Calculated properties

Rb2ZrCl6 in R-3 was studied in HSEsol, where its calculated VBM–CBM gap equals 4.8 eV.

Within DFT-HSE06, intermetallic Pt$_{2}$RhAl in P4/mmm, tetragonal is found to have a calculated VBM–CBM gap of 0.0 eV.

Within DFT-HSE06, AlB2-type NbB2 in P6/mmm (+1.2% shear strain between [11-20] and [0001]) is found to have a calculated VBM–CBM gap of 0.0 eV. When unstrained NbB2 (AlB2 type, P6/mmm) is measured, the band gap is 0 eV (a metal, no gap).

cesium yttrium mercury bromide (CsYHgBr$_{6}$) in P312, trigonal (pressurized to 3 GPa) was studied in GW (G₀W₀@PBE), where its calculated VBM–CBM gap equals 3.5 eV.

Within rev-vdW-DF2, barium yttrium nickel silicide (BaYNi$_{2}$Si$_{2}$) in P4mm, tetragonal is found to have a calculated VBM–CBM gap of 0.0 eV.

Within DFT-HSE06, ordered PbS$_{0.4}$Te$_{0.6}$ in C2/m, monoclinic is found to have a calculated VBM–CBM gap of 1.0 eV.

intermetallic BaCuGa in P4/nmm, tetragonal was studied in HISS, where its calculated VBM–CBM gap equals 0.0 eV.

ordered Cd$_{0.75}$Hg$_{0.25}$Te in R3m, rhombohedral was studied in r²SCAN+SOC, where its calculated VBM–CBM gap equals 0.3 eV. As measured, Cd0.75Hg0.25Te (alloy, F-43m) has an optical gap of 1.03 eV (film, electrodeposited, annealed at 300 C, optical absorption).

Within evGW0@r²SCAN, MgZnSSe in Pmm2 is found to have a calculated VBM–CBM gap of 3.8 eV.

Within rev-vdW-DF2, intermetallic CuCd in Pnma, orthorhombic (lattice fixed to that of PdCd) is found to have a calculated VBM–CBM gap of 0.0 eV.

indium gallium aluminum phosphide (In$_{2}$GaAl$_{2}$P$_{5}$) in I$\bar{4}$m2, tetragonal was studied in DFT-PBEsol, where its calculated VBM–CBM gap equals 1.4 eV.

Within evGW0@PBEsol, ordered In$_{0.5}$Ga$_{1.5}$O$_{3}$ in Cm, monoclinic is found to have a calculated VBM–CBM gap of 3.9 eV. As measured, In0.5Ga1.5O3 (alloy) has a band gap of 4.55 eV (PLD film).